{"formula": "Ba2Pt6AsP", "sg": "R-3m", "xc": "r2SCAN", "average Bader volume per Ba atom [Å3]": 24.6, "average Bader volume per Pt atom [Å3]": 21.8, "average Bader volume per As atom [Å3]": 16.7, "average Bader volume per P atom [Å3]": 12.8}